## IrIn2 (space group Fddd), (001) surface, ending in half a plane of In over In
r2SCAN meta-GGA results
Δz of surface In (positive away from the slab center): -0.12 Å

## CaY2Cu3 (space group P4/mmm), (001) surface, ending in half a plane of Ca over Cu
r2SCAN meta-GGA results
Δz of surface Ca (positive away from the slab center): -0.33 Å

## lanthanum zinc oxide (La3ZnO) (space group Imma), (011) facet, terminated by half a plane of O, with La beneath
r2SCAN+rVV10 results
Δz of surface O (positive away from the slab center): -0.44 Å

## barium palladium telluride (BaPdTe) (space group P6_3/mmc), (10-12) facet, PdTe-terminated, with 2 Ba beneath
r2SCAN+rVV10 results
Δz of surface Pd (positive away from the slab center): -0.43 Å
Δz of surface Te (positive away from the slab center): -0.01 Å

## BaPdAuIn2 (space group P4/nmm), (100) surface, ending in BaPdAuIn2 over BaPdAuIn2
r2SCAN meta-GGA results
Δz of surface Ba (positive away from the slab center): -0.11 Å
Δz of surface Pd (positive away from the slab center): -0.28 Å
Δz of surface Au (positive away from the slab center): -0.23 Å

## lanthanum scandium rhodium oxide (La2ScRhO6) (space group P2_1/c), (001) facet, terminated by half a plane of La2O2, with 2 O beneath
r2SCAN meta-GGA results
Δz of surface La (positive away from the slab center): -0.31 Å
Δz of surface O (positive away from the slab center): -0.03 Å

## Sb2F7 (space group P21/m), (010) surface, ending in F over Sb
r2SCAN+rVV10 results
Δz of surface F (positive away from the slab center): 0.03 Å

## yttrium iron silicide (YFeSi2) (space group P2_1/m), (100) facet, Y-terminated, with Si beneath
r2SCAN meta-GGA results
Δz of surface Y (positive away from the slab center): -0.33 Å

## intermetallic BaAgAuBi2 (space group P2_1/m), (100) facet, Bi-terminated, with AgBi beneath
r2SCAN+rVV10 results
Δz of surface Bi (positive away from the slab center): 0.23 Å

## BaFe2IrO6(O2) (space group P-1), (1-10) facet, O-terminated, with O beneath
r2SCAN meta-GGA results
Δz of surface O (positive away from the slab center): 0.15 Å

## silver(II,III) oxide (space group P2_1/c), (010) facet, O-terminated, with Ag and O beneath
r2SCAN meta-GGA results
Δz of surface O (positive away from the slab center): -0.15 Å

## calcium bismuth oxide (CaBi2O4) (space group C2/m), (10-1) facet, O-terminated, with O and Bi beneath
r2SCAN meta-GGA results
Δz of surface O (positive away from the slab center): -0.18 Å